amorphous SiO2 capacitor with Ru(0001) electrodes and 1.1 excess O atoms per nm², O atom (bonded to 1 Si at 1.60 Å and 1 Ti at 1.85 Å with an angle of 140°; bonded to the added Ti; 3.4 Å into the amorphous SiO2 from the electrode's outer plane) at Ti on Si's site (2.6 Å into the amorphous SiO2 from the electrode's outer plane) in a stack by r²SCAN ΔSCF (remark: atoms' shifts narrowly missed their lab check; one small model of the interface) -> defect-induced shift in the O 1s binding energy of the same atom -1.35 eV
amorphous In-Ga-Zn oxide (In:Ga:Zn = 2:1:2), O atom (neighbours Ga at 1.86 Å (which has 4 O), Zn at 2.00 Å (4 O), In at 2.19 Å (5 O), In at 2.57 Å (4 O); 2.23 Å from the defect) at an O vacancy (charge 0; the missing O was bonded to 2 In and 1 Ga; nearest metals In at 1.5 Å, In at 2.0 Å, Ga at 2.1 Å, Ga at 3.2 Å and Zn at 3.4 Å) by LAK ΔSCF on r²SCAN geometries (remark: not checked against measurements; a learned potential made the glass) -> XPS chemical shift ΔE_b of the O 1s level relative to its mean in the defect-free film -0.04 eV
H-terminated Ge(100)-(2×1) (one H per dimer atom), O atom (bonded to 2 Ge of the surface) of reacted RuO4 (split into GeHO3Ru (with GeH from the slab, on Ge) and O (on Ge)), coverage 0.78 × 10¹⁴ cm⁻² by PBEsol ΔSCF on r²SCAN+rVV10 geometries (remark: not checked against measurements; other products may be lower) -> O 1s binding energy shift relative to O bonded to Ru in gas-phase RuO4 -4.92 eV
monoclinic O2Zr, nearest-neighbor Y_{Zr}–V_{O} pair, charge -1, on the O site with 3 Zr at 2.05 to 2.16 Å, atom: O with 2 Zr at 2.00 to 2.11 Å and 1 Y at 2.16 Å, 2.2 Å from the defect by HSE06 ΔSCF on r²SCAN geometries (remark: such values missed their lab check) -> oxygen 1s core-electron binding energy minus its value at the same site in the defect-free lattice -0.41 eV, O 1s XPS chemical shift vs. the mean of all oxygen sites in the defect-free crystal -0.66 eV
a-HfO2/a-InGaZn4O7 stack, O atom (bonded to 1 Ga at 1.84 Å, 1 Zn at 1.99 Å and 1 In at 2.15 Å; 2.0 Å from the defect's centre; 1.9 Å into the amorphous InGaZn4O7 from the interface) at a Zn vacancy with added H (charge -1; 1.4 Å into the amorphous InGaZn4O7 from the interface) in a stack by PBEsol ΔSCF on HSE06 geometries (remark: atoms' shifts narrowly missed their lab check; one small model of the interface; includes a wider rearrangement of the stack; the passivant doesn't stay bonded at the defect) -> O 1s chemical shift from the average binding energy in the bulk-like region of the amorphous InGaZn4O7 in the absence of the defect -0.06 eV, O 1s initial-state shift with respect to the average binding energy in the interior of the amorphous InGaZn4O7 without the defect -0.35 eV, final-state term in ΔE_B(O 1s), taking the interior mean of the defect-free amorphous InGaZn4O7 as zero 0.29 eV
ZrSiO4 (I41/amd), Al on Si's site next to a vacancy of O, charge +1, atom: O with 1 Al at 1.72 Å and 2 Zr at 2.04 to 2.28 Å, 1.7 Å from the defect by PBEsol ΔSCF on r²SCAN geometries (remark: such values missed their lab check) -> O 1s XPS chemical shift relative to the defect-free host -0.79 eV
a-ZrO2/a-Al2O3 stack, O atom (bonded to 3 Zr at 2.02 to 2.15 Å; 2.8 Å from the defect's centre; 4.3 Å into the amorphous ZrO2 from the interface) at an O vacancy (charge +2; 5.6 Å into the amorphous ZrO2 from the interface) in a stack by HSE06 ΔSCF (remark: atoms' shifts narrowly missed their lab check; one small model of the interface; includes a wider rearrangement of the stack) -> defect-induced shift in the O 1s binding energy of the same atom 0.44 eV
a-Al2O3 functionalized with OH at 7.2 groups/nm², O atom (bonded to S) of intact adsorbed MeSO3H, coverage 0.90 × 10¹⁴ cm⁻² by PBEsol ΔSCF on r²SCAN+rVV10 geometries (remark: not checked against measurements; one small patch, and a learned potential made the glass; the surface is metastable, as it has a lower form; at best metastable, as a reacted form is lower) -> core-level O 1s binding-energy shift (relative to O bonded to S in gaseous MeSO3H, 1.43 Å from its heavy neighbour) -0.87 eV
rutile GeO2, nearest-neighbor As_{Ge}–As_{Ge} pair, charge 0, atom: O with 2 As at 1.77 to 2.14 Å and 1 Ge at 1.89 Å, 1.8 Å from the defect by PBEsol ΔSCF on r²SCAN geometries (remark: such values missed their lab check) -> O 1s XPS chemical shift relative to the defect-free host -0.39 eV
α-cristobalite SiO2 (101) with silanol number α_OH = 4.9 nm⁻² (single silanols), O atom (in C6H15O6Si; bonded to 2 O) of the adsorbed product of the step O-Si(OEt)3* + O3 → O-Si(OEt)2(OCHMe-OOOH)* (earlier: Si(OEt)4 binds at O-H and loses OEt as EtOH), coverage 0.61 × 10¹⁴ cm⁻² by PBEsol ΔSCF on r²SCAN+rVV10 geometries (remark: not checked against measurements; the product may have lower forms; less sure, as electrons probably drifted into a level that the hole pulls down) -> ΔBE O 1s (ref. O bonded to 2 O in gas-phase O3) -6.27 eV
Pt(111)/m-HfO2(010)/Pt(111) MIM stack, added O atom (bonded to 1 Pt at 2.00 Å and 2 Hf at 2.06 to 2.07 Å; 1.9 Å into the monoclinic HfO2(010) from the electrode's outer plane) at interstitial O (1.9 Å into the monoclinic HfO2(010) from the electrode's outer plane) in a stack by LAK ΔSCF on r²SCAN geometries (remark: atoms' shifts narrowly missed their lab check; one small model of the interface; the shift's zero is unsure by a few tenths of an eV) -> binding-energy shift of the O 1s photoelectron line from its mean position in defect-free m-HfO2(010) at 3–5.5 Å from the metal -0.89 eV
SiO2 on Si(001), O atom (bonded to 2 Si at 1.62 to 1.64 Å with an angle of 167°; 3.8 Å from the defect's centre; 1.1 Å into the amorphous SiO2 from the interface) at a Si dangling bond (backed by three Si, a model of the Pb1 centre) with added Br (charge 0; at the interface) in a stack by HSE06 ΔSCF (remark: atoms' shifts narrowly missed their lab check; one small model of the interface) -> O 1s chemical shift from the average binding energy in the bulk-like region of the amorphous SiO2 in the absence of the defect -0.69 eV
nitrided SiO2 on the polar faces of 4H-SiC, O atom (bonded to 1 C at 1.42 Å and 1 Si at 1.62 Å with an angle of 138°; 3.0 Å from the defect's centre; 0.6 Å into the amorphous SiO2 from the interface at the C face (000-1) of 4H-SiC) at interstitial H (charge +1; 0.2 Å into the amorphous SiO2 from the interface at the C face (000-1) of 4H-SiC) in a stack by r²SCAN ΔSCF on HSE06 geometries (remark: atoms' shifts narrowly missed their lab check; one small model of the interface) -> defect-induced shift in the O 1s binding energy of the same atom 0.50 eV
non-crystalline In-Zn oxide of metal composition In:Zn = 2:1, O atom (neighbours In at 2.04 Å (which has 5 O), In at 2.16 Å (5 O), In at 2.17 Å (5 O)), sample 7, generated by quenching, no defect introduced by LAK ΔSCF on r²SCAN geometries (remark: not checked against measurements; a learned potential made the glass) -> XPS chemical shift ΔE_b of the O 1s level relative to its mean in the defect-free film -0.10 eV
fluorinated monoclinic HfO2(-111), with 18.3 F per nm², O atom (bonded to C, and to Hf of the surface) of intact adsorbed acetone, coverage 0.76 per nm² by HSE06 ΔSCF on r²SCAN+rVV10 geometries (remark: not checked against measurements; the surface is metastable, as it has a lower form; a bond of the surface opens) -> core-level O 1s binding-energy shift (relative to O bonded to C in gaseous acetone) 1.67 eV
amorphous InGaZnO_x (In/Ga/Zn molar ratio 5/1/3), O atom (neighbours Zn at 2.02 Å (which has 3 O), Zn at 2.04 Å (4 O), In at 2.12 Å (5 O), In at 2.18 Å (5 O); 2.82 Å from the defect) at an O vacancy holding one H (charge +1; as H on metal; the missing O was bonded to 2 In and 2 Zn; nearest metals In at 1.9 Å, Zn at 2.0 Å, Zn at 2.4 Å, In at 2.6 Å and Ga at 3.5 Å) by LAK ΔSCF on r²SCAN geometries (remark: not checked against measurements; a learned potential made the glass; without the cell's charged background, about 0.2 eV higher per unit of positive charge) -> XPS chemical shift ΔE_b of the O 1s level relative to its mean in the defect-free film 0.43 eV